Simulation summary

r2SCAN+rVV10 predicts that SiHMe3 adsorbed on Ru(0001), with a quarter layer of O in hcp hollows (2×2) (coverage 0.99 per nm², intact) (remark: at best metastable, as a reacted form is lower in r2SCAN+rVV10) has a shortest bond from adsorbate H to surface Ru of 1.74 Å, a largest change in Si-H bond length on adsorption of 0.055 Å and a largest change in Si-C bond length on adsorption of -0.015 Å.